DFT results

- B2 PdAl(110), 12.9-Å-thick slab: optB88-vdW density of states within about 0.2 eV of the Fermi energy 0.329 states/eV per atom